Within PBEsol ΔSCF on HSE06 geometries, an N atom (bonded to 4 Ga at 1.88 to 2.10 Å; 2.5 Å from the defect's centre; 3.6 Å into the GaN from the interface at the Ga face (0001) of GaN) at a Ga vacancy (charge -3; 6.1 Å into the GaN from the interface at the Ga face (0001) of GaN) in a stack of Al2O3/GaN(0001) stack (remark: atoms' shifts narrowly missed their lab check; one small model of the interface; the glass has partly ordered; not converged with the cell's size) is found to have a core-level N 1s binding-energy shift (relative to the mean line inside the GaN without the defect) of -1.54 eV and an initial-state part of the N 1s shift (relative to the mean line inside the GaN without the defect) of -1.66 eV. Within ωB97M-V//ωB97X-D3(BJ), the gas-phase dissociation SbMe2(OiPr) → SbMe2 + OiPr (remark: not checked against measurements) is found to have a bond dissociation energy at 0 K of 3.00 eV. aqueous H2O2 oxidation, with NH3 participating, of the Ge–Si bond in a cluster mimicking SiGe (GeH(OH)2-SiH3) (1 mol dm⁻³ preassociated etchant, 3 further water molecules treated explicitly, oxidation in more than one elementary step) was studied in ωB97M-V/C-PCM//B3LYP-D4 (remark: this method missed its lab check; the change with temperature is unreliable; ωB97M-V's barriers for Ge and SiGe are far above those from measured etch rates), where its log10 of the Eyring rate per bond in s⁻¹ (80 °C, 1 mol/L of preassociated etchant) equals 3.8. Within r2SCAN meta-GGA, InSb (F-43m) with Te on 6.25% of the Sb sites (9.0×10²⁰ cm⁻³) (periodic array of neutral dopants, at the undoped r2SCAN+rVV10 lattice, no spin-orbit coupling) (remark: the same calculation in HSE06 missed its lab check) is found to have a rise of the absorption edge (undoped host with as many electrons in rigid bands) of 1.156 eV, an optical effective mass (undoped host with as many electrons in rigid bands) of 0.205 m_e and a unscreened plasma energy (undoped host with as many electrons in rigid bands) of 2.46 eV. the reactant complex of the gas-phase protolysis Ni(tmeda)ClF + HF → Ni(tmeda)F2 + HCl (triplet; tmeda: tetramethylethylenediamine) was studied in r2SCAN-D4//ωB97X-D3(BJ) (remark: not checked against measurements), where its enthalpy at 298 K relative to the separated reactants equals -78.3 kJ/mol. Within TASK on r2SCAN geometries, AlAs (F-43m) with Ge on 6.25% of the As sites (1.4×10²¹ cm⁻³) (periodic array of neutral dopants, at the undoped r2SCAN lattice, no spin-orbit coupling) (remark: not checked against measurements; the mass is rough, as the band is strongly mixed) is found to have a band velocity relative to the undoped band's (corrected for the array's band folding, at the Fermi surface) of 1.03. the reaction Mo(N(CH3)2)4* → Mo(N(CH3)2)3* + N(CH3)2* on Si-terminated tetragonal MoSi2(112) precovered with 4.8 I per nm² (1.65 nm² of surface per periodic cell) was studied in RPBE//rev-vdW-DF2 (remark: includes a transfer of charge that depends on the cell, and is probably overstated; the surface itself rearranges; the layer rearranges into a higher form than its reference, and a lower one may exist; only an estimate, as no saddle converged), where its activation barrier from the adsorbed reactant equals 3.17 eV. Within r2SCAN+rVV10, the ligand transfer F* + TiCl4 → Cl* + TiFCl3, which hands Cl to a top La atom (originally bonded to 9 F; already with 1 Cl in place of as many F) on LaF3(0001) slab (simulation cell with a 1.33 nm² cross-section parallel to the surface) (remark: this method missed its lab check on barriers; a lower path may exist; other bonds change too) is found to have an activation barrier (from the adsorbed state) of 0.44 eV, a transition-state energy (relative to the separated reactants) of -0.84 eV, a reverse barrier (from the adsorbed products) of 0.76 eV and an overall barrier (largest rise from any state to a later one, desorption included) of 1.26 eV. Mo at the Σ5 (001) twist GB in fcc Ir (solute coverage of one atom per 0.74 nm²) was studied in r2SCAN meta-GGA (remark: this method missed its lab check), where its segregation energy from a substitutional site in bulk Ir (negative if bound) (most stable site) equals -0.19 eV. the reaction Co(CH2CHCH2)(CO)3(g) + Si2Cl6(g) → Co(SiCl3)(CO)3(g) + SiCl3CH2CHCH2(g) was studied in transition-state theory with Eckart tunneling on r2SCAN-D4//ωB97X-D3(BJ) (remark: not checked against measurements; part of the path wasn't followed, so the barrier may be higher), where its log10 of the rate constant in cm³ molecule⁻¹ s⁻¹ (100 °C, high-pressure limit) equals -45.8, its log10 of the rate constant in cm³ molecule⁻¹ s⁻¹ (200 °C, high-pressure limit) equals -39.6, its log10 of the rate constant in cm³ molecule⁻¹ s⁻¹ (300 °C, high-pressure limit) equals -35.4 and its log10 of the rate constant in cm³ molecule⁻¹ s⁻¹ (400 °C, high-pressure limit) equals -32.5. Within LAK on r2SCAN geometries, an O atom (bonded to 2 In and 1 Zn; to 2 In and 2 Zn without the defect; 2.33 Å from the defect) at an O vacancy holding one H (charge -1; as H on metal; the missing O was bonded to 4 In; nearest metals In at 1.7 Å, In at 1.8 Å, In at 2.2 Å, In at 2.4 Å and Zn at 3.2 Å) in a-InGaZnO (In:Ga:Zn = 5:1:3) (remark: such values missed their lab check; a learned potential made the glass; it may ionize in a larger cell; metals trap two of the electrons, and in HSE06 such forms are almost never as stable as charge +1) is found to have a quadrupole coupling C_Q of ¹⁷O of 4.50 MHz. Within ωB97M-V/C-PCM//B3LYP-D4, the aqueous cleavage of the Si-O bond of Si(GeH3)3-OH (a cluster model of SiGe) by OH⁻ (3 further explicit waters, etchant at 1 mol/L, associative path) (remark: this method missed its lab check; the change with temperature is unreliable) is found to have a log10 of the Eyring rate per bond in s⁻¹ (80 °C, 1 mol/L of etchant) of 5.2. Within ωB97M-V//ωB97X-D3(BJ), gaseous NiHCl2I (remark: spin-contaminated; a species has a lower, rearranged form) is found to have an energy of the triplet relative to the singlet of 0.9 kJ/mol. the third transition state in the aqueous cleavage of the Si-N bond of SiF3-NHSiH3 (a cluster model of silicon nitride) by HF (6 further explicit waters, etchant at 1 mol/L, associative path; at this point: Si-O forms) was studied in B3LYP-D4/C-PCM, where its Si-N distance (bond to the leaving group) equals 1.838 Å, its magnitude of the imaginary frequency equals 52 cm-1, its Si-O distance (forming bond) equals 3.297 Å and its angle between the forming bond and the bond to the leaving group equals 69 degrees. Within r2SCAN with half a core hole, an O atom (of a hydroxyl; neighbours Ga at 1.93 Å (which has 4 O), Zn at 2.09 Å (4 O); H at 0.971 Å; 0.97 Å from the defect) at interstitial H (charge +1; as a hydroxyl; nearest metals Ga at 2.5 Å, Zn at 2.6 Å, In at 3.0 Å, Zn at 3.0 Å and Zn at 3.1 Å) in amorphous In-Ga-Zn oxide (In:Ga:Zn = 1:3:6) (1 eV broadening, energy scale calibrated to ZnO's measured peak) (remark: such values missed their lab check; a learned potential made the glass) is found to have an onset of the O K-edge absorption (where the cross-section reaches 0.25 Mb) of 534.09 eV, a centroid of the O K-edge absorption (over 528 to 548 eV) of 539.86 eV and a peak energy of the O K-edge absorption (the only peak) of 537.3 eV. Within BEEF-vdW on rev-vdW-DF2 geometries, an ordered monolayer of the alkene C12H7F17 (Ge-H* + R-CH=CH2 → Ge-CH2CH2R*, R = 1H,1H,2H,2H-perfluorodecyl) on Ge(111), with one H on each top Ge atom (2.89 molecules per nm², 2 per cell) (remark: not checked against measurements) is found to have a reaction energy per molecule (from the uncoated surface and the gas, negative if favourable) of -1.98 eV. Within HSE06 hybrid DFT, P on Si's site next to Si on Hf's site in HfSiO4 (I41/amd) (charge 0, spin 1/2, about C1 symmetry, nucleus: P with 4 O at 1.50 to 1.57 Å, part of the defect, 3.39 Å from the atom with the most spin) is found to have a net spin on the atom (in its Voronoi cell) of 0.002 electrons, a net p spin on the atom (in its PAW sphere) of 0.001 electrons and a net d spin on the atom (in its PAW sphere) of 0.001 electrons. A Si atom (bonded to 3 O at 1.61 to 1.62 Å and 1 Cl at 2.03 Å; bonded to the added Cl; 3.7 Å into the amorphous SiO2 from the interface) at an O dangling bond (backed by one Si) with Cl in place of the O (charge 0; 5.5 Å into the amorphous SiO2 from the interface) in a stack of SiO2-covered Si(001) (model #3) was studied in HSE06 ΔSCF (remark: atoms' shifts narrowly missed their lab check; one small model of the interface; the frozen core made Si's shifts 12% too large in test molecules), where its core-level Si 2p binding-energy shift (relative to the same atom without the defect) equals 0.44 eV. Within r2SCAN+rVV10//rev-vdW-DF2, HCOOH adsorbed on Rh(111) with a precoverage of 3.0 CH2CHCH2 nm⁻² (1.01 nm² of surface per periodic cell) (remark: the same calculation in rev-vdW-DF2 missed its lab check on clean surfaces; the slab's lower magnetic state isn't used) is found to have an adsorption energy (negative if bound) of -0.82 eV. Fe diffusion by exchange with a vacancy in hexagonal titanium aluminum carbide Ti2AlC (P63/mmc, hexagonal) (substituting for Al, as a complex with a vacant Al site) was studied in optB86b-vdW on r2SCAN geometries (remark: not checked against measurements; activation energies built on it missed their lab check), where its migration barrier (within the (001) plane) equals 0.82 eV and its top of the highest hop in which the guest moves (above the lowest guest-vacancy pair) equals 0.39 eV. gaseous LaEt3 (name: triethyllanthanum) was studied in binary-encounter-Bethe (BEB) theory on G0W0 levels//ωB97X-D3(BJ) (remark: not checked against measurements), where its total electron-impact ionization cross section at 8 eV equals 0.307 Å², its total electron-impact ionization cross section at 10 eV equals 1.95 Å², its total electron-impact ionization cross section at 12 eV equals 3.42 Å², its total electron-impact ionization cross section at 15 eV equals 6.60 Å², its total electron-impact ionization cross section at 20 eV equals 12.4 Å² and its total electron-impact ionization cross section at 30 eV equals 20.2 Å². Interstitial F in Al4Sb3As (P-43m) (an ordered alloy) was studied in HSE06 hybrid DFT (remark: a lower state may be missing; a further charge may be stable; this method missed its lab check), where its highest stable charge equals 1 e and its lowest stable charge equals -1 e. A N–Si defect pair (N_O–Si_Al) in sapphire (Al2O3) (charge +1, spin 1/2, about C1 symmetry, nucleus: Al with 5 O at 1.82 to 1.99 Å and 1 N at 2.16 Å, 2.16 Å from the atom with the most spin) was studied in DD-PBE0 on HSE06 geometries (remark: the isotropic part lacks core polarization), where its isotropic ²⁷Al hyperfine coupling a equals 1.43 MHz and its axial ²⁷Al hyperfine coupling b (A∥ = a + 2b) equals 3.60 MHz. The reaction Si2H6(g) → SiH3* + SiH3* (dissociative adsorption; SiH3 goes to the Ga atom and SiH3 to the As atom) at a threefold atom at the trench's edge and the dimer atom that it bears (bare Ga and bare As) on adsorbate-free GaAs(001)-β2(2×4) (cell cross-section 2.55 nm² parallel to the surface) was studied in transition-state theory on ωB97M-V//r2SCAN+rVV10 (remark: r2SCAN+rVV10 missed its lab check on barriers), where its log10 of the rate of crossing the barrier in s⁻¹ (from the gas at 1 Torr, per free site, 400 °C) equals -5.9, its log10 of the rate of crossing the barrier in s⁻¹ (from the gas at 1 Torr, per free site, 550 °C) equals -4.4, its log10 of the rate of crossing the barrier in s⁻¹ (from the gas at 1 Torr, per free site, 700 °C) equals -3.3, its log10 of the rate constant of crossing the barrier in s⁻¹ (from the adsorbed state, 400 °C) equals 0.1, its log10 of the rate constant of crossing the barrier in s⁻¹ (from the adsorbed state, 550 °C) equals 2.4 and its log10 of the rate constant of crossing the barrier in s⁻¹ (from the adsorbed state, 700 °C) equals 3.9.